Computed values

amorphous Si26Se74 was studied in r2SCAN+rVV10 (remark: a learned potential made the glass), where its density equals 3.477 g/cm³, its E-modulus equals 12.5 GPa, its mean number of nearest neighbours equals 2.52, its avg. bond length equals 2.303 Å and its energy of formation equals -0.306 eV atom⁻¹.
Within r2SCAN+rVV10, amorphous 75.8SiO2–18.6Al2O3–5.6P2O5 (mol%) (remark: a learned potential made the glass) is found to have a density of 2.490 g/cm³, an E-modulus of 88.0 GPa, a mean number of nearest neighbours around a cation of 4.09, an avg. bond length of 1.657 Å and an energy of formation of -2.96 eV atom⁻¹.
amorphous 19.8La2O3–33.5SiO2–25.1HfO2–21.6SrO (mol%) was studied in r2SCAN+rVV10 (remark: a learned potential made the glass), where its density equals 5.665 g/cm³, its E-modulus equals 79.2 GPa, its mean number of nearest neighbours around a cation equals 5.95, its avg. bond length equals 2.268 Å and its energy of formation equals -3.49 eV atom⁻¹.
amorphous Ag25Sb14Ge9Te52 was studied in r2SCAN+rVV10 (remark: a learned potential made the glass), where its density equals 6.556 g/cm³, its E-modulus equals 32.7 GPa, its mean number of nearest neighbours equals 4.00, its avg. bond length equals 2.846 Å and its energy of formation equals 0.00337 eV atom⁻¹.